{"formula": "YCoIn5", "sg": "P4/mmm, no. 123", "xc": "r²SCAN", "bulk modulus [GPa]": 77}
{"formula": "LaIrSn2", "sg": "Cmcm, no. 63", "xc": "r²SCAN", "bulk modulus [GPa]": 94}
{"formula": "LaNi5Zn7", "sg": "Imm2, no. 44", "xc": "r²SCAN", "bulk modulus [GPa]": 124}
{"formula": "LaPdCuSi2", "sg": "I-4m2, no. 119", "xc": "r²SCAN", "bulk modulus [GPa]": 121}
{"formula": "Rb4CdV5O15Cl", "sg": "P4", "xc": "r²SCAN", "bulk modulus [GPa]": 39}
{"formula": "SrAgBiSe3", "sg": "P21/m, no. 11", "xc": "r²SCAN+rVV10", "bulk modulus [GPa]": 46}
{"formula": "ScPt5Al", "sg": "P4/mmm, no. 123", "xc": "r²SCAN", "bulk modulus [GPa]": 198}
{"formula": "La2Ga7Al", "sg": "P-4m2, no. 115", "xc": "r²SCAN", "bulk modulus [GPa]": 73}
{"formula": "BaCoRuGe2", "sg": "I-4m2, no. 119", "xc": "r²SCAN", "bulk modulus [GPa]": 65}
{"formula": "MgRhSn", "sg": "P4/nmm", "xc": "r²SCAN", "bulk modulus [GPa]": 84}
{"formula": "Hf3MnAl3Ge2", "sg": "P-62m, no. 189", "xc": "r²SCAN", "bulk modulus [GPa]": 131}
{"formula": "BaCoF5", "sg": "C2/m", "xc": "r²SCAN+U", "bulk modulus [GPa]": 61}